Simulation summary

We ran PBEsol+DMFT on WMo<sub>2</sub>CrN<sub>4</sub> (P3m1, no. 156) and found that its maximum long-time d-shell magnetic moment in the paramagnetic phase is 0.707 Bohr magnetons and its highest instantaneous on-site magnetic moment of the d electrons is 2.033 Bohr magnetons. We ran HSE12 on Ba<sub>2</sub>Se<sub>3</sub> (010) (Cmc2<sub>1</sub>, no. 36) (13.2 Å thick film) (remark: doubtful: it includes the strain energy of another functional's geometry) and found that its surface energy σ is 0.30 J/m2.